Compound & Space group & System & Method & Remark & Result \\
\hline
ferroelectric orthorhombic hafnium dioxide & - & complex formed by a N substitutional on O and a Sc substitutional on Hf, charge +3, spin 1/2, on the O site with 3 Hf at a mean 2.10 Å, about C1 symmetry, nucleus: N with 2 O at 1.34 to 1.35 Å, 1 Sc at 2.29 Å and 1 Hf at 2.30 Å, part of the defect and with the most spin & r2SCAN on HSE06 geometries & the electron may be partly the host's own & quadrupole coupling eQVzz/h of ¹⁴N 4.68 MHz; net spin on the atom (in its Voronoi cell) 0.549 electrons \\
(111)-oriented Si with 100% of its top-layer atoms carrying one OH apiece & - & etch step (*Si)3Si(OH) + HF(g) + H2O(g) → (*Si)2SiF(OH) + *SiH + H2O(g) (HF breaking the Si-Si back bond, with H2O as the proton's relay), cell area 1.15 nm² & HSE06-D3(BJ)//r2SCAN+rVV10 & its k-points omit Γ, so the gap may be too wide & calculated gap of the thin slab with its surface states (before the step) 1.74 eV; highest occupied level of the slab (before the step, relative to vacuum) -4.92 eV; lowest unoccupied level of the slab (before the step, relative to vacuum) -3.18 eV; calculated gap of the thin slab with its surface states (after the step, with any gaseous product gone) 1.74 eV; highest occupied level of the slab (after the step, with any gaseous product gone, relative to vacuum) -5.24 eV; lowest unoccupied level of the slab (after the step, with any gaseous product gone, relative to vacuum) -3.50 eV \\
HfSiO4 & I41/amd & Ge on Hf's site, net spin 0 μB at charge 0 and 1 μB at charge -1 & DD-r2SCAN + one-dimensional multiphonon theory with HSE06 coupling & one charge is never the lowest (negative U); from an extrapolated curve; such values missed their lab check badly, and real capture can be far faster & direct multiphonon capture cross-section at 300 K (electron capture at charge 0) 8e-20 cm² \\
InGaZnO4 (amorphous, low density, 5.24 g/cm³) & - & O atom (neighbours Ga at 1.86 Å (which has 4 O), Ga at 2.02 Å (5 O), In at 2.24 Å (6 O), In at 2.37 Å (5 O); 3.37 Å from the defect) at an O vacancy (charge 0; the missing O was bonded to 2 Ga and 1 Zn; nearest metals Zn at 1.5 Å, Ga at 1.5 Å, Ga at 2.6 Å, In at 3.3 Å and In at 3.8 Å) & LAK with a full core hole on r2SCAN geometries & such values missed their lab check; a learned potential made the glass; includes a lasting rearrangement of the glass & shift of the onset of the O K-edge absorption (relative to the same atom without the defect) -0.35 eV; shift of the centroid of the O K-edge absorption (relative to the same atom without the defect) 0.33 eV \\
a single Mn adatom at a close-packed step of Ag(100) & - & - & transition-state theory on PBEsol with r2SCAN+rVV10's prefactor & the same calculation in r2SCAN+rVV10 missed its lab check on barriers; the prefactor is assumed, and may be tenfold off & rate per path of descending the step by exchange (25 °C) 1.7e+06 s⁻¹; rate per path of descending the step by exchange (100 °C) 3.1e+07 s⁻¹; rate per path of descending the step by exchange (250 °C) 8.7e+08 s⁻¹; rate per path of descending the step by exchange (400 °C) 5.5e+09 s⁻¹ \\
Si-O acid hydrolysis of Si(OH)3-OH by H3O⁺(aq) & - & cluster-continuum, 1 added explicit waters, etchant at 1 M, addition–elimination via an adduct & ωB97M-V/SMD//B3LYP-D4 & this method missed its lab check; with so few waters the barrier may be far off & gas-phase electronic part of the Gibbs energy barrier at 25 °C -88.6 kJ/mol; continuum solvation part of the Gibbs energy barrier at 25 °C 84.0 kJ/mol; zero-point part of the Gibbs energy barrier at 25 °C 17.7 kJ/mol; thermal enthalpy part of the Gibbs energy barrier at 25 °C 0.6 kJ/mol; entropic (-TΔS) part of the Gibbs energy barrier at 25 °C 42.2 kJ/mol \\
the reaction Cu(Cp)* → Cu(cyclo[CCHCHCHCH])* + H* on Al/Cu-terminated η2-CuAl(001) (axes b < c < a) & - & - & r2SCAN+rVV10//rev-vdW-DF2 & the same calculation in rev-vdW-DF2 missed its lab check & activation barrier from the adsorbed reactant 1.50 eV \\
a-Na2Si2O5 & - & reaction Si-O + HF → Si-F + H-O of one molecule with one Si-O bond, for one representative 1.64 Å Si–O bond, attacked Si coordinated by 4 O, leaving O by 2 Si, Si–O–Si angle 130° & transition-state theory on r2SCAN+rVV10 & not checked against measurements; a learned potential made the glass; other bonds change too; may be several orders of magnitude too high; the search is unsure in glasses with a metal; the highest of 2 saddles; no tunnelling or back reaction & log10 of the rate per bond in s⁻¹ (in equilibrium with the gas at 1 bar, 25 °C) -18.6 \\
ordered Hf0.5Zr0.5O2 & Pc & Sc substitutional on Hf, polar orthorhombic phase, Hf and Zr in alternate (001) planes, charge 0, spin 1/2, about C1 symmetry, nucleus: Hf with 7 O at 2.03 to 2.25 Å, 2.25 Å from the atom with the most spin & HSE06 & a lower, rearranged state exists; the isotropic part lacks core polarization & isotropic ¹⁷⁷Hf hyperfine coupling a -15.1 MHz; axial ¹⁷⁷Hf hyperfine coupling b (A∥ = a + 2b) -0.70 MHz \\
alpha-quartz SiO2 & P3221 & Mg on Si's site next to S on O's site, charge -1, spin 1/2, about C1 symmetry, nucleus: Mg with 3 O at 1.83 to 1.89 Å and 1 S at 2.53 Å, part of the defect, 2.53 Å from the atom with the most spin & HSE06 & the isotropic part lacks core polarization & isotropic ²⁵Mg hyperfine coupling a 1.28 MHz; axial ²⁵Mg hyperfine coupling b (A∥ = a + 2b) -0.11 MHz \\
O vacancy with added S near the amorphous La2O3/amorphous SiO2 interface & - & 1.8 Å into the a-La2O3 from interface 1 & r2SCAN & one site in one model; one charge is only metastable; the glass itself may hold the carrier; includes a wider rearrangement of the stack; its depth differs with its charge; a broken-symmetry spin state; the same calculation in HSE06 missed its lab check & transition level above valence band of amorphous La2O3 (-1/-2) 3.81 eV \\
(0001) face of wurtzite-structure ZnO after hydroxylation, carrying 5.6 OH bridges per nm² & - & adsorbed product of the step O-H* + Ta(NMe2)5 → O-Ta(NMe2)4* + HNMe2, adsorbate coverage of 0.92 per nm² & r2SCAN on r2SCAN+rVV10 geometries & the slab has an unscreened polarization field; the product may have lower forms & shift of the vacuum level by the adsorbate (relative to the adsorbate-free surface) 1.33 eV \\
near-interface V_N, Si3N4 on the polar faces of GaN & - & at a depth of 3.9 Å in GaN, measured from interface 1 between its Ga face (0001) and Si3N4 & r2SCAN & one site in one model; the same calculation in HSE06 missed its lab check & transition level above valence band of GaN (+1/0) 2.16 eV \\
wurtzite gallium(III) nitride & P63mc & complex formed by an As substitutional on N and a Ca substitutional on Ga, charge +2, spin 1/2, about C1 symmetry, nucleus: Ga with 3 N at 1.91 to 1.93 Å and 1 As at 2.36 Å, 2.36 Å from the atom with the most spin & DD-PBE0 on HSE06 geometries & - & quadrupole coupling eQVzz/h of ⁶⁹Ga 25.5 MHz; net spin on the atom (in its Voronoi cell) 0.031 electrons \\
Al(CH3CH(CH2)CH3)3 adsorbed on Al/Cu-terminated θ-CuAl2(101) & - & - & rev-vdW-DF2 & some starts fell apart, so it may be short-lived & shortest bond from adsorbate Al to surface Cu 2.77 Å; shortest bond from adsorbate Al to surface Al 2.99 Å; longest Al-C bond length within the adsorbate 2.04 Å; longest C-C bond length within the adsorbate 1.54 Å \\
a bilayer of MoSiGeN4 (N-Ge-N-Mo-N-Si-N from the bottom) on MoSi2N4 in AbBcBbA AcCbCcA stacking & - & sites lettered from the bottom, anions in capitals, strained to a common lattice & LDA & not checked against measurements & energy relative to AbBcBbA BaAcAaB stacking 62.33 meV per unit cell; interlayer spacing between the facing atomic planes 3.552 Å; electrostatic potential step (vacuum above minus below) 556.1 mV \\
quartz-type germanium oxide & - & S substitutional on O, spin magnetic moments of 0 and 1 μB in charge states +2 and +1, respectively, metastable in charge state +2 & HISS & the same atoms are lower as another defect; a lower electronic state was found; one vibration describes it poorly; such values missed their lab check & Huang Rhys factor (charge +2, from the geometry of charge +1) 78; effective phonon energy (charge +2, along the +2/+1 configuration coordinate) 36 meV; Huang Rhys factor (charge +1, from the geometry of charge +2) 200; effective phonon energy (charge +1, along the +2/+1 configuration coordinate) 16 meV; emission width at 0 K (electron capture at charge +2) 0.60 eV \\
HCOOH on an otherwise clean Ni(111) surface & - & intact molecule, surface coverage 1.20 nm^-2 & r2SCAN+rVV10 & - & shortest bond from adsorbate O to surface Ni 2.01 Å; largest change in C-O bond length on adsorption -0.041 Å; largest change in O-H bond length on adsorption 0.038 Å; largest change in C-H bond length on adsorption -0.004 Å \\
InAs(110) at zero adsorbate coverage & - & etch step (*As)2(*AsBr)InBr → the surface without it + InBr(g) (InBr leaving; once the site has reacted with 1 Br2), 1.57 nm² supercell & HSE06-D3(BJ)//r2SCAN+rVV10 & not checked against measurements & reaction energy (to the separated products) 2.84 eV \\
4H-SiC & P63mc & B on Si's site next to B on Si's site, 4H polytype, charge 0, C1 symmetry, local vibrational mode: the highest of 4, mainly a stretch of C-B & RPBE at r2SCAN's lattice & may lie within the host's longitudinal optical band & harmonic wavenumber 954 cm-1 \\
first transition state in the aqueous oxidation of the Si-H bond of SiH3-H by H2O2 with NH3 & - & 3 further explicit waters, etchant at 1 mol/L, its parts already together, multistep oxidation; at this point: Si-O forms & B3LYP-D4/C-PCM & - & Si-H distance (bond to the leaving group) 1.485 Å; magnitude of the imaginary frequency 62 cm-1; Si-O distance (forming bond) 2.341 Å; angle between the forming bond and the bond to the leaving group 76 degrees \\
amorphous In-Ga-Zn-O (In:Ga:Zn = 3:2:1) & - & Ga atom (bonded to 4 O; 2.40 Å from the defect) at an O vacancy holding two H (charge +2; as one H on metal and a hydroxyl; the missing O was bonded to 1 In, 1 Ga and 1 Zn; nearest metals Zn at 1.9 Å, Ga at 1.9 Å, In at 2.3 Å, Ga at 3.3 Å and In at 3.7 Å) & r2SCAN & not checked against measurements; a learned potential made the glass; without the cell's charged background, about 0.2 eV higher per unit of positive charge; with the core hole its sign may differ & initial-state Ga 1s binding-energy shift (relative to its element's mean in the defect-free film) 0.49 eV; initial-state Ga 1s binding-energy shift (relative to the same atom without the defect) 0.21 eV \\
monoclinic gallia & - & complex formed by a Ca substitutional on Ga and a Hf substitutional on Ga, charge +1, spin 1/2, on the Ga site with 6 O at a mean 2.00 Å and the Ga site with 6 O at a mean 2.00 Å, about C1 symmetry, nucleus: Ga with 6 O at 1.93 to 2.07 Å, 2.07 Å from the atom with the most spin & r2SCAN on HSE06 geometries & the isotropic part lacks core polarization; in a test radical the isotropic part was over 25% off the all-electron value & isotropic ⁶⁹Ga hyperfine coupling a -43.6 MHz; axial ⁶⁹Ga hyperfine coupling b (A∥ = a + 2b) -0.63 MHz \\
gaseous Sn(SH)3 & - & name: tris(sulfanyl)tin & G0W0@ωB97X-D3(BJ)//ωB97X-D3(BJ) & not checked against measurements & binding energy of occupied level 13 (counted from the highest, with levels of like energy grouped) 22.3 eV; binding energy of occupied level 14 (counted from the highest, with levels of like energy grouped) 22.9 eV \\
thermal atomic layer deposition of Ir by sequential exposure of Ir(211) to (η⁵-C₅H₄Et)Ir(η⁴-1,5-C₈H₁₂) and H2 & - & doses: 10 Pa for 2 s then 100 Pa for 10 s, with 5 s purges, cod: 1,5-cyclooctadiene & a mean-field microkinetic model on RPBE//rev-vdW-DF2 (worse than guessing on published processes) & this model missed its lab check; every site acts as a step edge in the model; the precursor already loosens a ligand as it lands; the model has no sink for the precursor's carbon, so any that stays limits growth; no growth of Ir; that may be false, as this functional puts deposition too far uphill & net Ir growth per cycle (100 °C) 0.0077 atoms/nm²; net Ir growth per cycle (300 °C) 0.020 atoms/nm² \\
bare monoclinic WO3(001) & - & ordered monolayer of the thiol C7H8S (R-SH → RS* + H*, R = benzyl, H* on a surface anion), 3.69 molecules per nm², 2 per cell & rev-vdW-DF2 & this kind of calculation missed its lab check; such changes were mostly too negative; protons moved, so the layer isn't quite the equation's product & change in work function on coating (the step in the vacuum level, with no band bending) -2.01 eV \\
hydroxylated hexagonal La2O3(0001) surface with 10.0 OH/nm² & - & reaction O-H* + ZnEt2 → O-ZnEt* + C2H6 (first ligand exchange), 1.20 nm² supercell & ωB97M-V//r2SCAN+rVV10 & r2SCAN+rVV10 missed its lab check on barriers & activation barrier (from the adsorbed state) 1.02 eV; transition-state energy (relative to the separated reactants) -0.24 eV; reverse barrier (from the adsorbed products) 1.72 eV; overall barrier (largest rise from any state to a later one, desorption included) 1.02 eV \\
amorphous In-Ga-Zn-O (In:Ga:Zn = 1:2:1) & - & O atom (bonded to 1 In and 2 Ga; to 1 In, 2 Ga and 1 Zn without the defect; 2.59 Å from the defect) at an O vacancy holding two H (charge +2; as one H on metal and a hydroxyl; the missing O was bonded to 2 In, 1 Ga and 1 Zn; nearest metals Zn at 2.0 Å, In at 2.2 Å, In at 2.3 Å, Ga at 2.5 Å and In at 3.4 Å) & LAK on r2SCAN geometries & such values missed their lab check; a learned potential made the glass & quadrupole coupling C_Q of ¹⁷O 4.35 MHz \\
a-HfO2/a-In3GaZn2O8 stack & - & Ga atom (bonded to 3 O at 1.83 to 1.88 Å and 1 N at 1.87 Å; bonded to the added N; 1.0 Å into the amorphous In3GaZn2O8 from the interface) at N on O's site with added H (charge 0; 0.9 Å into the amorphous In3GaZn2O8 from the interface) in a stack & r2SCAN ΔSCF on HSE06 geometries & atoms' shifts narrowly missed their lab check; one small model of the interface & core-level Ga 2p binding-energy shift (relative to the mean line inside the amorphous In3GaZn2O8 without the defect) -0.12 eV \\
protonolysis reaction Rh(NH2)F5(g) + NH3(g) → Rh(NH2)2F4(g) + HF(g) & - & - & PW6B95-D3(BJ)//ωB97X-D3(BJ) & the same calculation in ωB97M-V missed its lab check on activation energies; spin-contaminated & activation enthalpy at 298 K (from separated reactants, doublet path) -20.3 kJ/mol \\
O2_ad → 2 O_ad on Ru(0001) with a preadsorbed Cl layer of 5.9 atoms nm⁻² & - & supercell area of 1.02 nm² & RPBE//rev-vdW-DF2 & - & activation barrier from the adsorbed reactant 0.05 eV; reverse activation barrier from the separately adsorbed products 3.26 eV \\
O migration along the coincidence-lattice interface of Cu(111) with Si-terminated 3C-SiC(111) & - & near-coincidence 13:9 cell, rotated through 13.9°, SiC layer under -1.4% and -1.4% in-plane strain & r2SCAN & this method missed its lab check; an idealized interface & migration barrier of the interstitial O (along [-101]) 2.01 eV; migration barrier of the interstitial O (along [1-21]) 2.01 eV \\